Simulation summary

We ran r²SCAN on RaEu2F8 (C2/m) and found that its net magnetization is 0.00 Bohr magnetons per atom.